Computed values

compound & space group & system & method & remark & result \\
\hline
the reaction COOH* → CO* + OH* on Si/Ti-terminated C54-TiSi2(131) (axes a < b < c) & - & - & RPBE//rev-vdW-DF2 & - & E$_a$ from the adsorbed reactant 0.45 eV \\
α-Al$_2$O$_3$(0001) after hydroxylation, with 5.1 OH/nm² in terminal and 5.1 OH/nm² in bridging positions & - & surface O atom (bonded to 2 H and Al; donating an H bond to O; 0.3 Å below the adsorbate-free surface's top heavy atom) beside intact adsorbed acetic acid, coverage 0.73 × 10¹⁴ cm⁻² & r²SCAN+rVV10 & a bond of the surface opens & minimum bond distance r$_{min}$(O–H) 0.97 Å; length of the longest oxygen–hydrogen bond 1.02 Å; length of the O–Al bond 1.95 Å; H···A contact length of the donated hydrogen bond (A = O) 1.58 Å \\
a-In-Zn-O (cation ratio In:Zn = 5:1) & - & O atom (bonded to 4 In; 3.04 Å from the defect) at an O vacancy (charge 0; the missing O was bonded to 3 In; nearest metals In at 1.8 Å, In at 1.9 Å, In at 2.2 Å, Zn at 3.4 Å and Zn at 3.5 Å) & LAK on r²SCAN geometries & such values missed their lab check; a learned potential made the glass; it may ionize in a larger cell; includes a lasting rearrangement of the glass & ¹⁷O NMR quadrupolar coupling parameter C_Q -1.85 MHz \\
aqueous Si–Sn oxidation reaction between H$_2$O$_2$ and the SiH$_2$(OH)–SnH$_3$ molecular cluster model of SiGeSn & - & extra explicit H2O: 3, etchant: 1 mol/L, reaction type: multistep oxidation & LC-ωPBE-D3(BJ)/SMD//B3LYP-D4 & this method missed its lab check; in ωB97M-V/SMD it lies below a neighboring minimum, so is no barrier from that side & ΔG‡(TS1) relative to separated reactants (Si–O formation + 2 H transfers, 25 °C) 70.6 kJ mol⁻¹; free energy of the second transition state (2 hydrogen transfers) with respect to the isolated reactants at 25 °C 70.0 kJ mol⁻¹ \\
W$_2$C & No. 162 & Pt diffusion via vacancies, substitutional on the W site, paired with V_W & DFT (r2SCAN) & - & Q$_{Bader}$(Pt), lowest-energy state -0.46 e; magnetic moment of Pt in the lowest-energy state 0 Bohr magnetons; relaxation volume Ω$_{rel}$ of the lowest-energy state -3.4 Å^3; minimum Pt-C distance in the ground state 2.16 Å; minimum Pt-W distance in the ground state 2.80 Å \\
amorphous In-Ga-Zn oxide (In:Ga:Zn = 1:3:2) & - & O atom (bonded to 1 Ga and 2 Zn; 3.47 Å from the defect) at interstitial H (charge -1; as a hydroxyl; nearest metals Zn at 2.4 Å, Ga at 2.4 Å, In at 2.7 Å, Zn at 2.8 Å and Zn at 2.8 Å) & DFT (r2SCAN) & such values missed their lab check; a learned potential made the glass; metals trap two of the electrons, and in HSE06 such forms are almost never as stable as charge +1 & ¹⁷O NMR quadrupolar coupling parameter C_Q -2.81 MHz; η$_Q$ 0.83 \\
F_O in amorphous In-Ga-Zn-O (In:Ga:Zn = 5:1:6) & - & - & HISS & a learned potential made the glass; not checked against measurements; a lower hop is often missed; one hop doesn't show how mobile it is & site-to-site standard deviation of the lowest single-hop migration barrier of F in charge state +1 0.63 eV \\
Ce-substituted In$_2$O$_3$ (Ia-3, 6.25% of the In sublattice, dopant concentration 1.9×10²¹ cm⁻³) & - & periodic supercell, dopant charge state q = 0, site next to 6 O, undoped r2SCAN cell parameters, site point group 2, SOC not included & DFT (r2SCAN) & not checked against measurements; another form is close in energy, and other methods may prefer it; dopant states pin the Fermi level, so the carrier count is an estimate & mean energy of the minority-spin Ce f level in the conduction band (above the valence band edge) 4.59 eV; bottom of the minority-spin Ce f level in the conduction band (above the valence band edge) 4.22 eV; top of the minority-spin Ce f level in the conduction band (above the valence band edge) 5.08 eV; filling of the minority-spin Ce f level in the conduction band 0.0 %; share on Ce of the minority-spin Ce f level in the conduction band 89 % \\
interstitial O near the interface of amorphous HfO2 on amorphous InGaZnO4 & - & 0.7 Å into the amorphous InGaZnO4 from interface 2, bonded to 1 Hf + 1 In + 1 O at charge +1, bonded to 2 Hf + 1 In at charge -2, Fermi level at the VBM of amorphous InGaZnO4, against O2 molecules & HISS & one site in one model; the defect moves or rebonds away from this site; not checked against measurements & ΔE$_f$, charge state -2 6.31 eV \\
rhombohedral LaAlO$_3$ & - & $\mathrm{Mg_{Al}}$–$\mathrm{Si_{Al}}$ center, lowest-energy configuration for each charge state & hybrid DFT (HSE06) & rough, as the host's stress is far from linear; the supercell may bias an open shell's anisotropy; not checked against measurements & lowest principal value of the defect elastic dipole, q = +1, Fermi energy at the valence-band maximum (expansion positive) -2.7 eV; intermediate principal double-force moment of the defect (elastic dipole, positive = expansive), charge +1, Fermi level at the top of the valence band 6.2 eV; most positive principal value of the elastic dipole tensor for charge state +1, Fermi level pinned at the VBM (positive for an expansive defect) 7.8 eV \\
cleavage of one H atom from adsorbed C$_2$H$_2$ to form CHC* and H* on the Sc/Si termination of ScSi(010) (axes chosen so that c < a < b) & - & - & r²SCAN+rVV10//rev-vdW-DF2 & not checked against measurements & reaction energy at infinite separation of the adsorbed species 0.16 eV \\
threefold-coordinated Ge atom with one dangling bond and three Ge neighbours, near the interface between Al$_2$O$_3$ and Ge(001) & - & 0.7 Å into the Ge from interface 1, the upper (001) face of Ge against Al2O3, total charge 0, reaction: Ge-H → H in one of that atom's back bonds & RPBE & one path at one site in one model; not checked against measurements & ΔE$_{rxn}$ 0.32 eV \\
bare Ir(111) & - & ordered monolayer of the sulfonic acid C18H38O3S (R-SO3H → RSO3* + ½ H2, R = octadecyl), 3.93 molecules per nm², 1 per cell & optB88-vdW on rev-vdW-DF2 geometries & this kind of calculation missed its lab check; such changes were mostly too negative; noisy by about 0.05 eV & WF shift vs. uncoated substrate -0.40 eV \\
ScF3(100) at its sixfold site & - & ligand transfer F* + Al(CH3)3 → CH3* + AlF(CH3)2, which hands CH3 to a top Sc atom (originally bonded to 6 F), 1.62 nm² cell & transition-state theory on ωB97M-V//r²SCAN+rVV10 & r2SCAN+rVV10 missed its lab check on barriers; a higher saddle may lie on the way; a lower path may exist; the products lie above the transition state & log10 of the rate coefficient in s⁻¹ for crossing the activation barrier from the adsorbed state, 150 °C 5.8; log10 of the rate coefficient in s⁻¹ for crossing the activation barrier from the adsorbed state, 250 °C 6.9; log10 of the rate coefficient in s⁻¹ for crossing the activation barrier from the adsorbed state, 350 °C 7.7 \\
Au & No. 225 & suspended (111)-oriented film, 5 nm in thickness,, number of atomic layers N = 21 & PBEsol + non-self-consistent spin-orbit coupling on rescaled r²SCAN geometries & - & density of states at the Fermi level 0.303 states/(eV atom) \\
a single Zr adatom at a close-packed step of Rh(100) & - & - & transition-state theory on RPBE with PBEsol's prefactor & the same calculation in r2SCAN+rVV10 missed its lab check on barriers & hop-over (roll-over) step-descent rate per path at 25 °C 1.1e-11 s⁻¹; hop-over (roll-over) step-descent rate per path at 100 °C 5.2e-07 s⁻¹; hop-over (roll-over) step-descent rate per path at 250 °C 0.11 s⁻¹; hop-over (roll-over) step-descent rate per path at 400 °C 99 s⁻¹ \\
amorphous In-Ga-Zn oxide (In:Ga:Zn = 2:1:1) & - & O atom (bonded to 1 In, 1 Ga and 2 Zn; 3.67 Å from the defect) at an O vacancy with one H 3.1 Å away (charge -1; as H on metal; the missing O was bonded to 1 Ga and 2 Zn; the metals nearest to the vacant site are Zn at 1.6 Å, Ga at 1.6 Å, Zn at 2.2 Å, Zn at 2.6 Å and In at 3.3 Å) & LAK on r²SCAN geometries & such values missed their lab check; a learned potential made the glass; the structure isn't a minimum in HSE06; it may ionize in a larger cell; metals trap two of the electrons, and in HSE06 such forms are almost never as stable as charge +1 & ¹⁷O NMR quadrupolar coupling parameter C_Q -3.40 MHz \\
H-saturated (2×1) dimer surface of Si(100), one H per dimer atom, after 6.8 nm⁻² of H→F exchange & - & one impact of a neutral 25 eV Ar atom, normal incidence at 0 K, aimed 0.1 Å off the highest Si, the path missing an F 1.5 Å above the top by 0.59 Å and a top-level Si by 0.10 Å, z measured downward from the host's highest atom, negative above it & r²SCAN molecular dynamics & one trajectory, not a mean & E$_{kin}$,proj(t = 1.2 fs) 25.01 eV; E$_{kin}$,proj(t = 7.1 fs) 24.87 eV; E$_{kin}$,proj(t = 13.1 fs) 23.13 eV; E$_{kin}$,proj(t = 19.7 fs) 13.82 eV; E$_{kin}$,proj(t = 21.3 fs) 11.22 eV; E$_{kin}$,proj(t = 30.3 fs) 6.33 eV \\
non-crystalline Ga$_2$O$_3$ & - & Ga atom (bonded to 4 O at 1.84 to 1.86 Å) (the lower in coupling of 2 such), melt-quench model no. 8, without defects & LAK on r²SCAN geometries & such values missed their lab check; a learned potential made the glass & nuclear quadrupole coupling constant C_Q of ⁷¹Ga -21.9 MHz \\
the transition state of the gas-phase ligand exchange Ta((CH3)3CN)(N(CH3)2)3 + SiH2I2 → Ta((CH3)3CN)(N(CH3)2)2I + SiH2IN(CH3)2 & - & singlet path, step 2 of 2 & ωB97X-D3(BJ) & - & imaginary frequency ν‡ (absolute value) 83 1/cm; Hirshfeld charge of the first reactant fragment 0.13 e \\
the gas-phase reaction In(NMe2)3 → In(NMe2)2 + NMe2 & - & - & a collision-limit estimate on ωB97M(2)//PBE0-D3(BJ) & not checked against measurements & log10 k$_∞$ (s⁻¹), upper bound, 300 °C -1.3; log10 k$_∞$ (s⁻¹), upper bound, 400 °C 1.9 \\
Al2SbAs & P-4m2 & H on As's site, an ordered alloy & G₀W₀@r²SCAN + r²SCAN+rVV10 relaxation energies & spin-orbit coupling matters here, and is left out; a charge may not be stable; not converged with the cell's size; not checked against measurements & (-1/0) charge transition level above the VBM 1.49 eV \\
HfO2 & Pca21 & Al on Hf's site next to Ti on Hf's site, in its lowest form at each charge & DFT (r2SCAN) & not checked against measurements & relaxation volume (charge state -1, electron reservoir at the VBM) -4.6 Å^3; trace of the relaxation volume tensor for q = -1, E$_F$ at the CBM -6.4 Å^3; change in formation energy per unit tensile biaxial strain in the (001) plane for charge state -1 with the Fermi level at the valence band maximum 91 meV/%; slope of defect formation energy vs. tensile strain, uniaxial stress along [100], charge -1, Fermi level at the valence band edge -25 meV/% \\
Mo(N(CH3)2)4 adsorbed on Mo(110) precovered with 5.7 CH3 per nm² & - & simulation cell of 1.75 nm² in the surface plane & RPBE//rev-vdW-DF2 & the same calculation in rev-vdW-DF2 missed its lab check on clean surfaces; an adsorbed state may be short-lived & change in E$_{ads}$ with respect to the pristine surface (positive = less strongly bound) 3.99 eV \\